DFT results

formula & space group & case & functional & remark & step-edge binding energy Eb (most favourable terrace site to most favourable step site, positive for attraction to the step) [eV] & change in step formation energy per unit length when Cu moves from a terrace site to a step site [meV/Å] & log₁₀(θ_step/θ_terrace) for the most favorable step and terrace sites in the dilute Boltzmann limit at 25 °C & log₁₀(θ_step/θ_terrace) for the most favorable step and terrace sites in the dilute Boltzmann limit at 200 °C & log₁₀(θ_step/θ_terrace) for the most favorable step and terrace sites in the dilute Boltzmann limit at 400 °C \\
\hline
Co & Fm-3m & solute Cu on the (111) surface, unreconstructed, with the B step (close-packed, with a triangular microfacet), on the vicinal (332) surface with terraces 11.3 Å wide, one Cu per 7.3 Å of step & RPBE on rescaled PBEsol geometries & the same calculation in r2SCAN+rVV10 missed its lab check & 0.25 & -33 & 4.3 & 2.7 & 1.9 \\